First-principles data

Crystal & System & Functional & Remark & Result \\
\hline
a-Si3N4 with an areal density of 4.3 per nm² for NH2 and 4.3 per nm² for NH & MoO2Cl2 adsorbed on a full inhibitor layer of dichlorodimethylsilane (bound by SiMe2Cl2 + H* → SiC2H6Cl* + HCl; 2.6 per nm²), 1.16 nm² supercell & transition-state theory on optB88-vdW//r2SCAN+rVV10 & not checked against measurements; one patch of a glass that a learned potential made; the slab has a lower form; with estimated vibrations & log10 of the rate constant of molecular desorption in s⁻¹ (250 °C) 11.5 \\
α-cristobalite SiO2(101) (Si-H coverage 4.9 nm⁻²) & aniline adsorbed, 1.63 nm² supercell & transition-state theory on HSE06-D3(BJ)//r2SCAN+rVV10 & not checked against measurements & log10 of the rate constant of molecular desorption in s⁻¹ (150 °C) 11.3; log10 of the rate constant of molecular desorption in s⁻¹ (250 °C) 12.3; log10 of the rate constant of molecular desorption in s⁻¹ (350 °C) 13.0 \\